Computed values

Calculations on a (100) slab of Ca<sub>2</sub>AgIn (about 10 Å thick ({110} on the underlying cubic axes), with Ba for the outermost Ca) with AM05 yield a work function of 1.48 eV.
Calculations on the (100) surface of Sc2HfGe2 in P4/mbm (7.1 Å film) with DFT-PBEsol yield a work function of 3.63 eV.
Calculations on Ta<sub>3</sub>W<sub>5</sub>(110) surface in P4/mmm (9.0 Å film) with DFT-HSE06 yield a theoretical band gap of 0.00 eV.
Calculations on the point defect Lu<sub>Y</sub> (next to 12 Si) in Y<sub>2</sub>RhSi<sub>3</sub> in P6<sub>3</sub>/mmc (1 in 8) with DFT-r2SCAN yield a lattice constant a of 8.132 Å, a lattice constant c of 7.916 Å, a mean distance from the doped site to its 12 nearest neighbours of 3.062 Å and a change in volume per atom of -0.794 %.
With DFT-PBEsol, we obtain for the point defect Au<sub>Zn</sub> (3-fold site) in CdZnSiO<sub>4</sub> in Cm (1 in 4) a substitution energy of 4.34 eV.
With r²SCAN+rVV10, we obtain for SrCa<sub>2</sub>N<sub>2</sub>(11-20) surface in P-3m1 (9.8 Å film) a theoretical smallest direct gap of 0.935 eV.
With r²SCAN+SOC, we obtain for W<sub>2</sub>AgCuAl<sub>8</sub> in P312 a density of states within about 0.4 eV of the Fermi level of 0.464 states/eV per atom.
Calculations on GaAlNAs in Pmn2<sub>1</sub> with r²SCAN+D4 yield a density of states within about 0.2 eV of the Fermi level of 0.049 states/eV per atom.
Calculations on Ti<sub>3</sub>InN(100) surface in C2/m (4.4 Å film) with DFT-r2SCAN yield a mean distance to the nearest neighbour of 2.220 Å, a distance between the film's outermost nuclei of 2.556 Å and a shortest distance between two atoms of 2.031 Å.
Calculations on Ag<sub>3</sub>SbSe<sub>3</sub>Te in R3m with DFT-HSE06 yield a theoretical band gap of 1.59 eV.
With GAM, we obtain for Ba<sub>2</sub>IrCuO<sub>6</sub> in I4/m (remark: not the ground state) a density of states within about 0.4 eV of the Fermi level of 0.535 states/eV per atom, a spin polarisation near the Fermi level of 25.43 % and a largest spin moment on one atom of 1.311 μB.
With TM, we obtain for the neutral point defect Sn<sub>Ag</sub> in Au<sub>2</sub>AgIn<sub>2</sub>Sn in P-4m2 (24-atom cell, from the pure elements) (remark: doubtful: it includes the strain energy of another functional's geometry) a formation energy of -0.90 eV.
Calculations on As substituting for Se (site 2 of 2) in Pb7S4Se3 in C2/m (1 in 9) with DFT-r2SCAN yield a lattice constant a of 7.390 Å, a lattice constant b of 4.272 Å, a lattice constant c of 24.64 Å, a mean distance from the doped site to its 6 nearest neighbours of 2.965 Å and a change in volume per atom of -0.629 %.
With DFT-r2SCAN, we obtain for CaNi<sub>4</sub>Sb<sub>2</sub>(100) surface in P4<sub>2</sub>/mnm (11.3 Å film) a surface energy of 0.91 J/m².
With DFT-r2SCAN, we obtain for K substituting for Ba in cubic perovskite BaMoO3 in Pm-3m (25% K) a density of states within about 0.4 eV of the Fermi level of 0.366 states/eV per atom.
With MACE-MPA-0 (machine-learned potential), we obtain for Fe<sub>2</sub>Co<sub>3</sub>Ni<sub>3</sub>B<sub>4</sub> in Amm2 a volume of 8.8 Å³ per atom.
Calculations on Zr<sub>4</sub>AsN<sub>2</sub>S(11-20) surface in P-6m2 (6.8 Å film) with DFT (LDA) yield a density of states within about 0.2 eV of the Fermi level of 0.558 states/eV per atom.
Calculations on ScRhPtSn(100) surface in I-4m2 (8.4 Å film) with DFT-PBEsol yield a density of states within about 0.2 eV of the Fermi level of 0.647 states/eV per atom.
With DFT-HSE06, we obtain for the point defect Pd<sub>Al</sub> in D0c Pt<sub>3</sub>Al (12.5% Pd) a density of states within about 0.4 eV of the Fermi level of 0.570 states/eV per atom.
With rev-vdW-DF2, we obtain for WRhPtNi(100) surface in I-4m2 (7.6 Å film) a work function of 5.30 eV.
With DFT (LDA), we obtain for Mg<sub>3</sub>Ni<sub>2</sub>In<sub>2</sub>(11-20) surface in R-3m (11.2 Å film) (remark: doubtful: it includes the strain energy of another functional's geometry) a surface energy of 1.16 J/m².
Calculations on the point defect Zr<sub>Al</sub> in monoclinic aluminum niobate (1 in 6) with PBEsol+DMFT yield a largest lasting moment of a d shell in the paramagnet of 0.724 μB and a largest instantaneous moment of a d shell of 1.504 μB.
With DFT-HSE06, we obtain for Ti<sub>2</sub>Se<sub>3</sub>(10-11) surface in R-3c (7.8 Å film) an electron affinity of 4.49 eV.
Calculations on the point defect Ga<sub>Al</sub> in Ti<sub>2</sub>AlN in P6<sub>3</sub>/mmc (1 in 8) with DFT-r2SCAN yield a density of states within about 0.4 eV of the Fermi level of 0.425 states/eV per atom.
With r²SCAN+D3(BJ)-ATM, we obtain for the neutral point defect Va<sub>Se</sub> (site 1 of 3) in ordered HfS<sub>1.25</sub>Se<sub>0.75</sub> in P3m1 (36-atom cell) (remark: doubtful: the moment doesn't fit the electron count, so bands are partly filled on this k-mesh) a theoretical widest gap near the Fermi level of 0.615 eV and a theoretical gap between filled and empty levels of 0.000 eV.
Calculations on TaPt in P4/nmm with TM yield a density of states within about 0.4 eV of the Fermi level of 0.490 states/eV per atom.
With r²SCAN+rVV10, we obtain for the neutral point defect H<sub>i</sub> in LaIrCoO<sub>6</sub> in P312 (27-atom cell) a spin polarisation near the Fermi level of -35.40 %, a net spin moment of the cell of 7.986 μB and a largest spin moment on one atom of 1.117 μB.
With MACE-MPA-0 (machine-learned potential), we obtain for Zr5RuCo4 in P4/mmm an elastic constant C44 of 31.74 GPa, a Poisson's ratio (Hill average) of 0.366, a longitudinal speed of sound in a polycrystal of 4.882 km/s, a transverse speed of sound in a polycrystal of 2.248 km/s and an elastic Debye temperature of 295.8 K.
With DFT-r2SCAN, we obtain for In<sub>3</sub>Ga<sub>3</sub>AlAs<sub>7</sub> in Cm a lattice constant a of 18.09 Å, a lattice constant b of 4.138 Å and a lattice constant c of 10.12 Å.
Calculations on Zr<sub>2</sub>Ni<sub>3</sub>CuGa<sub>2</sub>(11-20) surface in P3m1 (6.1 Å film) with DFT-PBEsol yield a work function of 4.50 eV.
Calculations on the neutral point defect Va<sub>Te</sub> (site 3 of 3) in Ba<sub>2</sub>AlTe<sub>4</sub> in P2<sub>1</sub>/m (28-atom cell, from the pure elements) with DFT-r2SCAN (remark: doubtful: the k-mesh, or the interpolation on it, may be too coarse) yield a formation energy of 0.91 eV.
Calculations on the point defect Pb<sub>In</sub> in MgSc<sub>2</sub>In in Cmcm (1 in 12) with DFT-PBEsol yield a density of states within about 0.4 eV of the Fermi level of 0.799 states/eV per atom.